Calculated properties

Crystal & Symmetry & Case & Theory & Remark & Energy of substitution [eV] \\
\hline
Ti₅Te₄ & I4/m & Hf-for-Ti substitution (7-fold site), substituted fraction x = 1/15 & MACE-MPA-0 (machine-learned potential) & - & 0.13 \\
perovskite YTiO3 & Pnma & P substituting for O (5-fold site), 1 in 24 & DFT-PBEsol & - & 5.87 \\
Ga₃Al₂P₃Sb₂ & R3m & Si-for-Sb substitution (next to 4 Ga), substituted fraction x = 1/8 & PET-OMat-S (machine-learned potential) & - & 0.26 \\
CoAg₂Al₂ & I4mm & Ga-for-Al substitution (12-fold site), substituted fraction x = 1/10 & PET-OMat-S (machine-learned potential) & - & 0.27 \\
Ti₆Ir₇Al₁₆ & Fm-3m & Ta-for-Ti substitution, substituted fraction x = 1/6 & optB88-vdW & doubtful: it includes the strain energy of another functional's geometry & 0.30 \\
beta-NiAl & - & Ag-for-Ni substitution, substituted fraction x = 1/16 & DFT-PBEsol & - & 1.59 \\
Mg₄IrZn & I4/m & Au-for-Ir substitution, substituted fraction x = 1/10 & DFT-PBEsol & doubtful & -0.21 \\
YSc4In3N8 & Pm & C substituting for N (site 5 of 8), 1 in 16 & GAM & doubtful: it includes the strain energy of another functional's geometry & 3.21 \\
Cd6STe5 & P3m1 & Al substituting for Cd (site 4 of 6), 1 in 18 & PET-OMat-S (machine-learned potential) & - & 0.37 \\
L12 VIr₃ & - & As-for-Ir substitution, substituted fraction x = 1/24 & MACE-MPA-0 (machine-learned potential) & - & 1.78 \\
Sc₃In₃AlN₇ & R3m & Hf-for-Sc substitution (site 1 of 3), substituted fraction x = 1/9 & DFT-PBEsol & - & 0.18 \\
CaCu₃Se₃ & R-3 & Sc-for-Ca substitution, substituted fraction x = 1/4 & vdW-DF2 & doubtful: it includes the strain energy of another functional's geometry & 0.25 \\
Al₂O₃ & Pm & Cl-for-O substitution (site 8 of 9), substituted fraction x = 1/18 & MS-PBEl & doubtful: it includes the strain energy of another functional's geometry & 5.35 \\
MoSi2-type Ti2Pd & I4/mmm & Cd substituting for Ti, 1 in 18 & N12 & doubtful: it includes the strain energy of another functional's geometry & 0.73 \\
K₂PdF₃Cl & Amm2 & Ag-for-Pd substitution, substituted fraction x = 1/4 & WC & doubtful: it includes the strain energy of another functional's geometry & 0.65 \\
ordered In₀.₇₅Al₀.₂₅As & Amm2 & Mg-for-In substitution (site 1 of 2), substituted fraction x = 1/12 & hybrid DFT (HSE06) & doubtful: it includes the strain energy of another functional's geometry & 0.40 \\
LaNi₂In & P6₃/mmc & Y-for-La substitution, substituted fraction x = 1/8 & PET-OMAD-S (machine-learned potential) & - & -0.21 \\
PdSn4 & C2/m & Pb substituting for Sn (site 3 of 3), 1 in 24 & DFT-PBEsol & - & 0.24 \\
Hf₆RuIn₂ & P-62m & Ag-for-In substitution, substituted fraction x = 1/6 & MACE-MPA-0 (machine-learned potential) & - & 0.65 \\
InAl3P2As2 & P1 & Sb substituting for P (next to 3 Al and 1 In), 1 in 12 & PET-OMat-S (machine-learned potential) & - & 0.93 \\
AlB2-type TiB2 & P6/mmm & S substituting for B, 1 in 16 & rev-vdW-DF2 & doubtful: it includes the strain energy of another functional's geometry & 4.13 \\
Y2Ni4GeSb3 & P-4m2 & Bi substituting for Sb (4-fold site), 1 in 12 & r2SCAN+SOC & doubtful: it includes the strain energy of another functional's geometry & 1.16 \\
Cu₂NiAsS₄ & I-42m & Ag-for-Cu substitution, substituted fraction x = 1/8 & r2SCAN+rVV10 & - & 0.74 \\
BeCu2SnTe4 & I-4 & Bi substituting for Te, 1 in 16 & hybrid DFT (HSE06) & - & 1.60 \\
ThPbI₆ & P-31c & Cl-for-I substitution, substituted fraction x = 1/24 & DFT (r2SCAN) & - & -0.91 \\
beta-AgGaO₂ & - & Zn-for-Ga substitution, substituted fraction x = 1/8 & PET-OMat-S+D3(BJ) (machine-learned potential) & - & 2.25 \\
MgSc₂CSn & P2/m & Cd-for-Mg substitution, substituted fraction x = 1/6 & r2SCAN-L & doubtful: it includes the strain energy of another functional's geometry & 1.22 \\
CuHg₂BSe₄ & I-4 & Cd-for-Cu substitution, substituted fraction x = 1/5 & BLYP & doubtful: it includes the strain energy of another functional's geometry & -0.38 \\
ordered GaP₀.₅Sb₀.₅ & I-42d & Ge-for-P substitution, substituted fraction x = 1/10 & PET-MAD-S 1.6 (machine-learned potential) & - & 0.92 \\
In₇As₄Sb₃ & R3 & Si-for-As substitution (site 2 of 2), substituted fraction x = 1/8 & r2SCAN+D4+SOC & doubtful: it includes the strain energy of another functional's geometry & 1.59 \\
Ti₂Te & I4/mmm & Zr-for-Ti substitution, substituted fraction x = 1/18 & hybrid DFT (HSE06) & - & 0.10 \\
Rb3PdF5 & P4/mbm & Br substituting for F (next to 4 Rb), 1 in 20 & SevenNet-0+D3(BJ) (machine-learned potential) & - & 1.94 \\